Simulation summary

P42/mnm IrO2(110) on a Fm-3m BaO(100) substrate
functional: r2SCAN+rVV10
remark: this method failed a lab check: work of separation
ideal work of separation (W_sep): 1.50 J/m²